Within r2SCAN, Cr₂GeZn (space group No. 216) is found to have a net magnetization of 0.0 μ_B/atom.

Within r2SCAN, the (201) surface plane of BaLaO₆V₂ (space group No. 123) is found to have a vacuum work function of 2.8 eV.

Gd₁₆O₂₁ (space group No. 146) was studied in r2SCAN, where its mean atomic volume equals 17 Å3/atom.

Within r²SCAN+U, Mg₁₁O₁₆V₅ (space group No. 166) is found to have a B0 of 172 GPa.